DFT results

Task: estimate the DFT (r2SCAN) result for NbMnFe4 [F-43m].
Answer: logarithmic volume derivative of the magnetic moment 0.93 and bulk modulus under hydrostatic loading 161 GPa

Q: What does DFT (r2SCAN) give for Ga₂RhMgSc₄ [R3̄m, no. 166]?
A: The first-neighbor distance r(Sc–Rh) is 2.65 angstrom, the first-neighbor distance r(Sc–Ga) is 2.80 angstrom and the first-neighbor distance r(Sc–Mg) is 3.01 angstrom.

Task: estimate the r²SCAN+rVV10 result for PuCsTe₂ [R3̄m, no. 166].
Answer: first-neighbor distance r(Pu–Te) 3.17 angstrom and first-neighbor distance r(Cs–Te) 3.80 angstrom

Task: estimate the DFT (r2SCAN) result for silicon [Cmcm, no. 63].
Answer: valence-band separation Ev1 − Ev2 0.00 eV

Task: estimate the r²SCAN+rVV10 result for Bi₂HfCa [R3m, no. 160].
Answer: plasma frequency 2.76 eV, root-mean-square Fermi velocity 6.03 ×10⁵ m/s, interconnect figure of merit ρλ 40.9 ×10⁻¹⁶ Ω m², minimum plasma frequency 2.62 eV, largest principal plasma frequency 2.83 eV and ρ × λ (best axis) 38.1 ×10⁻¹⁶ Ω m²

Q: What does r²SCAN+rVV10 give for the 119Sn Mössbauer effect in SnSr₂GeSe₄ [P2/m, no. 10]?
A: The δ(Sn) relative to CaSnO₃ or SnO₂ is 4.03 mm/s, the electric quadrupole splitting at the tin nucleus is -0.05 mm/s, the Sn-site Vzz is 0.61 ×10²¹ V/m² and the asymmetry parameter of the electric field gradient at Sn is 0.09.

Task: estimate the r²SCAN+rVV10 result for C₁₅H₁₄F₂N₂O [P2₁2₁2, no. 18].
Answer: energy above the ground-state hull 231 meV per atom, cohesive energy 5.02 eV atom⁻¹ and theoretical density 1.45 g/cm³

Task: estimate the DFT (r2SCAN) result for In₇Pd₄Y₃ [C2/m, no. 12].
Answer: 4d orbital population per Y atom (occupied states) 1.9, occupied Y 4d band center relative to the Fermi level -2.19 eV, 4d orbital population per Pd atom (occupied states) 9.3, occupied Pd 4d band center relative to the Fermi level -3.31 eV, 5s orbital population per In atom (occupied states) 1.1 and occupied In 5s band center relative to the Fermi level -5.96 eV

Task: estimate the DFT (r2SCAN) result for In₂PtCo₂Sc₅ [P4/mbm, no. 127].
Answer: heat of formation -0.5 eV atom⁻¹

Q: What does DFT (r2SCAN) give for KFeTiS3 [Cmcm]?
A: The Ti-site Vzz is -1.64 ×10²¹ V/m², the asymmetry parameter of the electric field gradient at Ti is 0.61, the Ti quadrupolar coupling constant CQ (absolute value) is 9.80 MHz and the highest Ti NQR frequency is 2.02 MHz.

Task: estimate the DFT (r2SCAN) result for NpUCe₂N₄ [P2/m, no. 10].
Answer: Ce 5d projected DOS at the Fermi level (states/eV per Ce atom) 0.43, Ce 4f projected DOS at the Fermi level (states/eV per Ce atom) 1.17, U 6d projected DOS at the Fermi level (states/eV per U atom) 0.20, U 5f projected DOS at the Fermi level (states/eV per U atom) 1.46, Np 6d projected DOS at the Fermi level (states/eV per Np atom) 0.26 and Np 5f projected DOS at the Fermi level (states/eV per Np atom) 0.99

Task: estimate the DFT (r2SCAN) result for Pd₂Ni₃V [Cmmm, no. 65].
Answer: R at λ = 450 nm 71 %, R at λ = 550 nm 72 %, R at λ = 633 nm 73 % and R at λ = 650 nm 73 %

Q: What does DFT (r2SCAN) give for AlTi₃B₄ [Pmmm, no. 47]?
A: The stiffness coefficient c44 is 204 GPa, the stiffness coefficient c55 is 206 GPa and the stiffness coefficient c66 is 227 GPa.

Task: estimate the r²SCAN+U result for CrMnCa₂O₆ [P1̄, no. 2].
Answer: bulk elastic modulus 195 GPa

Task: estimate the DFT (r2SCAN) result for Fe₃Nb [P6₃/mmc, no. 194].
Answer: 4d orbital population per Nb atom (occupied states) 4.3, occupied Nb 4d band center relative to the Fermi level -2.64 eV, 3d orbital population per Fe atom (occupied states) 6.8 and occupied Fe 3d band center relative to the Fermi level -2.71 eV

Task: estimate the r²SCAN+rVV10 result for TcPoF₆ [C2/m, no. 12].
Answer: mh* (∥ b) 3.2 m₀, effective mass of holes in a direction inclined at 14° to [101̄] 4.3 m₀ and effective mass of holes in a direction inclined at 22° to [101] 6.2 m₀